- LaLiMg2 (space group Fm-3m): GW (G0W0@PBEsol) density of electronic states g(E) within roughly 0.2 eV on either side of the Fermi level 0.452 states/eV per atom, average Fermi velocity 4.414 10⁵ m/s
- Heusler Co2MnSi, +2.4% biaxial strain in the (001) plane: DFT (r2SCAN) net magnetic moment μ 1.25 μB/atom [experimental value: unstrained Co2MnSi (Fm-3m): saturation moment per atom 1.27 μB]